First-principles data

Ca2ZrF8 (I-42m) by HSE06 → calculated least direct gap 8.90 eV, calculated band gap with spin-orbit coupling 8.90 eV